Computed values

When the gas-phase reaction Ru(C2H5)Cp(CO) + SiH(OSiH3)3 → RuH(Si(OSiH3)3)(C2H5)Cp(CO) (second reactant: a molecular model of a hydride; surface modeled: silica) is calculated with ωB97X-D3(BJ), the activation entropy at 298 K and 1 bar relative to the separated reactants on the singlet surface is -172.1 J/(mol K) and the change in zero-point energy on going from the free reactants to the singlet transition state is 1.7 kJ mol⁻¹.
We ran scalar-relativistic Hartree-Fock on an isolated pair of neutral Be and As atoms (lowest electronic state found, head-on collision, by centre-of-mass energy) (remark: not checked against measurements) and found that its classical turning point at 1000 eV is 0.3126 Å and its classical turning point at 3000 eV is 0.1879 Å.
When a Ge atom (in GeH; bonded to H, and to 4 Mo of the surface) of reacted GeH4 (split into GeH (on Mo) and 3 × H (on Mo)) on bare Mo(110) (coverage 0.89 per nm²) is calculated with RPBE ΔSCF on r2SCAN+rVV10 geometries (remark: its lab check passed, but had no case like this; a 3p hole stands in for the 3d one; other products may be lower), the Ge 3d5/2 binding energy (referenced to the Fermi level, calibrated to one measured line) is 28.57 eV.
When Ti_i in diamond cubic Si (charge +2, spin 1, about C3v symmetry, nucleus: Si with 4 Si at 2.35 to 2.36 Å, 4.51 Å from the atom with the most spin, mean of 6 alike) is calculated with PBEsol on HSE06 geometries (remark: the isotropic part lacks core polarization), the Fermi-contact hyperfine coupling a for silicon-29 is -7.80 MHz and the axial spin-dipolar term b of the ²⁹Si A-tensor (A∥ = a_iso + 2b) is -0.22 MHz.
We ran LAK on r2SCAN geometries on a Zn atom (neighbours O at 1.94, 1.97, 2.04, 2.18 and 2.26 Å; nearest metal Zn at 2.81 Å; 4.53 Å from the defect) at an O vacancy (charge +1; the missing O was bonded to 1 In, 1 Ga and 1 Zn; nearest metals Ga at 1.9 Å, In at 2.1 Å, Zn at 2.7 Å, Zn at 2.8 Å and Zn at 3.4 Å) in amorphous InGaZnO4 of low density (5.53 g/cm³) (remark: a learned potential made the glass; it may ionize in a larger cell; this form is never the stable one in HSE06) and found that its s-channel spin population in the atom's projector augmented-wave sphere is 0.006 electrons, its α minus β p-electron population in the atom's PAW sphere is 0.004 electrons and its local d spin magnetization in the PAW sphere is 0.002 electrons.
We ran DFT (r2SCAN) on SrIrIn4 intermetallic in Pmma (r2SCAN structure, axes b < c < a) and found that its areal ballistic conductance for transport normal to the (001) plane is 0.197 ×10¹⁵ S/m², its areal ballistic conductance for transport normal to the (100) plane is 0.207 ×10¹⁵ S/m², its areal ballistic conductance for transport normal to the (010) plane is 0.297 ×10¹⁵ S/m², its areal ballistic conductance for transport normal to the (110) plane is 0.291 ×10¹⁵ S/m², its areal ballistic conductance for transport normal to the (101) plane is 0.211 ×10¹⁵ S/m² and its areal ballistic conductance for transport normal to the (011) plane is 0.286 ×10¹⁵ S/m².
When the reaction O-[C2H5]* + MoO2Cl2 → O-MoOCl2(O[C2H5])* at a full inhibitor layer of iodoethane (bound by EtI + H* → C2H5* + HI; 4.5 per nm²), less one molecule per cell, on amorphous Al2O3 with 7.2 OH per nm² (1.11 nm² cell, gas at 10 Pa) is calculated with transition-state theory on ωB97M-V//r2SCAN+rVV10 (remark: not checked against measurements; one patch of a glass that a learned potential made; the slab has a lower form; with estimated vibrations), the log10 of the rate constant from the adsorbed state in s⁻¹ at 400 °C is -8.4.
When splitting of adsorbed CN into adsorbed carbon and adsorbed N on Si-terminated CoSi2(111) is calculated with harmonic transition-state theory on r2SCAN+rVV10//rev-vdW-DF2 (remark: the same calculation in rev-vdW-DF2 missed its lab check on barriers; a much lower path may exist), the log10 k_f(200 °C) in s⁻¹ is -13.8, the log10 k_f(300 °C) in s⁻¹ is -9.2 and the log10 k_f(400 °C) in s⁻¹ is -6.0.
We ran DFT (PBEsol) on wz-GaN with a cation-site La concentration of 8.33% ((0001) film at +2% biaxial strain, one quasi-random Ga44La4N48 cell, single domain) (remark: the same calculation in r2SCAN+rVV10 missed its lab check) and found that its out-of-plane d33,f of a substrate-clamped film is 4.05 pm/V.
When the reaction Sc(CH3NC(CH3)NCH2)Cp2* → ScCp2* + CH3NC(CH3)NCH2* on Al/Sc-terminated Al3Sc(111) is calculated with r2SCAN+rVV10//rev-vdW-DF2 (remark: the same calculation in rev-vdW-DF2 missed its lab check; the barrier may be far too high, as the path may not begin at the reactant's lowest pose), the intrinsic activation energy of the surface step, from the adsorbed reactant is 0.44 eV.
When the gas-phase reaction MoHI3 → MoI2 + HI is calculated with transition-state theory on PBE0-D3(BJ)//ωB97M-V (remark: not checked against measurements; the products need a change of spin), the log10 k_uni (s⁻¹) in the high-pressure limit at 200 °C is -11.9, the log10 k_uni (s⁻¹) in the high-pressure limit at 300 °C is -7.3 and the log10 k_uni (s⁻¹) in the high-pressure limit at 400 °C is -4.1.
We ran ωB97M-V//ωB97X-D3(BJ) on gaseous Sb(CF3)Cl2 (name: dichloro(trifluoromethyl)antimony) and found that its r_rms of the orbital vacated on vertical ionisation is 2.1 Å.
We ran r2SCAN on HSE06 geometries on the N_C–F_C complex in 4H-SiC in P6_3mc (4H polytype, charge +1, spin 1/2, on the hexagonal site of C and the quasi-cubic site of C, about C1 symmetry, nucleus: Si with 3 C at 1.87 to 1.98 Å, 3.21 Å from the atom with the most spin) (remark: this charge is never the stable one) and found that its atomic spin population (Voronoi partitioning) is 0.102 electrons.
When a Si atom (in C2H7Si; bonded to H and 2 C, and to O of the surface) of the adsorbed product of the step O-SiMe2(NMe2)* → O-SiHMe2* + MeN=CH2 (earlier: SiMe2(NMe2)2 binds at O-H and loses NMe2 as HNMe2) on α-cristobalite SiO2(101) with 4.9 single silanols per nm² (coverage 0.61 per nm²) is calculated with HSE06 ΔSCF on r2SCAN+rVV10 geometries (remark: not checked against measurements; the product may have lower forms), the Si 2p3/2 XPS peak shift in binding energy, referenced to the Si site bonded to 2 N and 2 C in SiMe2(NMe2)2 gas is 0.85 eV.
We ran DFT (PBEsol) on a 6-atom Mo cluster on W(110) (lowest form found, unreacted with the surface) (remark: the same calculation in r2SCAN+rVV10 missed its lab check) and found that its island binding energy per atom with respect to well-separated adatoms (> 0 if bound) is 0.44 eV, its adatom detachment energy (one atom, final state an isolated adatom) is 0.83 eV, its E/atom above the bulk metal is 0.47 eV, its average binding energy per atom of the supported cluster, free-atom reference (positive = bound) is 6.65 eV, its fragmentation energy, N → 4 + 2 atoms, both fragments adsorbed is 0.89 eV and its fragmentation energy, N → 3 + 3 atoms, both fragments adsorbed is 1.29 eV.
When H_i in sinoite (Si2N2O) (charge 0, spin 1/2, about Cs symmetry, nucleus: N with 3 Si at 1.72 to 1.73 Å, 2.92 Å from the atom with the most spin, mean of 2 alike) is calculated with PBEsol on HSE06 geometries (remark: this charge is never the stable one), the isotropic hyperfine parameter A_iso of ¹⁴N is 0.33 MHz, the ¹⁴N dipolar HFCC A_dip (A∥ = A_iso + 2A_dip) is 0.49 MHz, the ¹⁴N quadrupole coupling constant e²qQ/h is -2.10 MHz and the atomic spin population (Voronoi partitioning) is 0.007 electrons.
We ran rev-vdW-DF2//PBE0-D3(BJ) on the gas-phase reaction OCHNCO → NCHO + CO (remark: not checked against measurements) and found that its heat of reaction, ΔH, at 298 K is 394.8 kJ mol⁻¹.
When interstitial H (charge -1; 3.0 Å into the amorphous SiO2 from the interface; nearest its centre are H at 0.0 Å, Si at 1.5 Å and O at 2.4 Å) in a stack of a-HfO2 on a-SiO2 is calculated with PBEsol on HSE06 geometries (remark: atoms' shifts narrowly missed their lab check; one small model of the interface; includes a wider rearrangement of the stack), the defect-induced Hf 4f BE shift in the initial-state approximation (one atom, 3.7 Å from the defect center) is 0.03 eV, the defect-induced Si 2p BE shift in the initial-state approximation (one atom, 3.8 Å from the defect center) is 0.43 eV, the defect-induced O 1s BE shift in the initial-state approximation (one atom, 3.8 Å from the defect center) is -0.07 eV and the defect-induced O 1s BE shift in the initial-state approximation (one atom, 3.9 Å from the defect center) is -0.02 eV.
We ran r2SCAN-D4//ωB97X-D3(BJ) on the gas-phase dissociative ionization e⁻ + HfCl3(NHMe) → HfCl2(NHMe)⁺ + Cl + 2 e⁻ (remark: not checked against measurements) and found that its thermochemical threshold at 0 K is 12.22 eV.
When the gas-phase dissociative electron attachment e⁻ + CoMe → Co + CH3⁻ is calculated with CCSD(T)//ωB97X-D3(BJ) (remark: not checked against measurements; spin-contaminated), the thermochemical threshold at 0 K is 2.50 eV.
When a hydroxyl's O at an O vacancy holding two H (charge +2) in glassy Ga2O3 is calculated with DFT (r2SCAN) (remark: such values missed their lab check; a learned potential made the glass), the site-averaged magnitude of C_Q for ¹⁷O (4 sites) is 5.89 MHz, the min abs(C_Q) of ¹⁷O over 4 sites is 4.71 MHz, the maximum magnitude of the ¹⁷O quadrupolar coupling constant C_Q over 4 sites is 7.91 MHz and the ¹⁷O NQCC (C_Q) magnitude scatter (1σ, N = 4 sites) is 1.40 MHz.
We ran RPBE ΔSCF on r2SCAN+rVV10 geometries on a Zn atom (in C2H5Zn; bonded to C, and to 3 Ru of the surface) of the adsorbed product of the step ZnEt2 → ZnEt* + Et* on adsorbate-free Ru(0001) (coverage 0.99 per nm²) (remark: its lab check passed, but had no case like this; its calibration, in a metal, may not carry over; the product may have lower forms) and found that its Zn 2p3/2 binding energy (referenced to the Fermi level, calibrated to one measured line) is 1020.87 eV.
When an O atom (bonded to 1 Ga and 3 Zn; 3.81 Å from the defect) at interstitial H (charge -1; as a hydroxyl; nearest metals Zn at 2.4 Å, Zn at 2.4 Å, In at 2.6 Å, Zn at 2.7 Å and Zn at 2.7 Å) in amorphous oxide with a metal composition of In:Ga:Zn = 1:3:6 is calculated with DFT (r2SCAN) (remark: not checked against measurements; a learned potential made the glass; metals trap two of the electrons, and in HSE06 such forms are almost never as stable as charge +1; without the cell's charged background, about 0.2 eV higher per unit of positive charge; with the core hole its sign may differ), the ΔE_B(O 1s, initial state) with respect to the pristine-film O average is 0.42 eV and the initial-state O 1s core-level binding energy shift relative to the same atom in the defect-free structure is 0.18 eV.
We ran DFT (r2SCAN) on Al on Ta's site in Ta3N5 in Cmcm (on the 8f site with 6 N neighbours at a mean 2.09 Å) and found that its nearest-neighbour Al–N distance, charge state +2 is 1.87 Å and its off-center distance of the Al dopant, charge state +2 is 0.60 Å.
We ran DFT (r2SCAN) on Zn-Hf co-doped wurtzite AlN with 16.7% Zn and 16.7% Hf on the cation sites ((0001) film at -2% biaxial strain, one quasi-random Al32Zn8Hf8N48 cell) (remark: not checked against measurements) and found that its open-circuit longitudinal sound velocity along the c axis is 7.84 km/s.
When a vacancy of O next to a vacancy of O in cubic Y2O3 in Ia-3 (in its lowest form at each charge) is calculated with DD-r2SCAN (remark: not checked against measurements), the V_rel (q = -1, E_F = VBM) is 4.4 Å³ and the V_rel (q = -1, E_F = CBM) is -0.3 Å³.
When the gas-phase dissociative electron attachment e⁻ + SiF3(O2CH) → SiF2(O2CH)⁻ (rearranged) + F is calculated with ωB97M-V//ωB97X-D3(BJ) (remark: not checked against measurements), the thermochemical threshold at 0 K is 4.17 eV.
When H2* cracking to 2 atomic H* on an IrAl(110) slab with an Al/Ir mixed termination is calculated with optB88-vdW//rev-vdW-DF2 (remark: not checked against measurements), the ΔE of reaction with adsorbates at infinite separation is -1.09 eV.
When dissociation of adsorbed SiH2F2 into adsorbed SiH2F and an adsorbed F atom on Si-terminated IrSi(011) (axes b < a < c) is calculated with r2SCAN+rVV10//rev-vdW-DF2 (remark: not checked against measurements), the ΔE of reaction with adsorbates at infinite separation is -1.86 eV.
We ran DFT (r2SCAN) on the V_As–N_As complex in ZB GaAs (charge -1, C1 symmetry, local vibrational mode: the highest of 3) and found that its harmonic vibrational frequency is 471 1/cm, its harmonic mode frequency ω (64-site supercell, Brillouin zone sampled at one point) is 471 1/cm and its harmonic vibrational frequency with the defect's ¹⁴N replaced by ¹⁵N is 456 1/cm.
When a suspended 0.66 nm diameter [110]-oriented nanowire of niobium phosphide (NbP) in I4_1md (10 atoms per repeat, as Nb5P5, 300 K, current along the wire) is calculated with PBEsol + non-self-consistent spin-orbit coupling on rescaled r2SCAN geometries (remark: not checked against measurements; partly reconstructed from the ideal cut), the ballistic Landauer conductance is 3.33 G₀, the Sharvin conductance per unit cross section G_Sh/A is 0.773 ×10¹⁵ S/m², the specific ballistic conductance (G/A) divided by its bulk value is 12.0 and the σ/σ_bulk in the constant relaxation time approximation with τ = τ_bulk is 12.2.
When Ag substituting for Ni at the (110) twin boundary in MnP-type NiSi (2.94 solute atoms per nm²) is calculated with r2SCAN + Landauer transport (remark: this method missed its lab check on pure metals' clean boundaries; may not be converged), the segregation-induced change in GB specific resistance is 0.020 fΩ m², the resistance-area product is 1.20 fΩ m², the mean electron reflection probability is 42.0 % and the G/A (Landauer) is 0.3511 ×10¹⁵ S/m².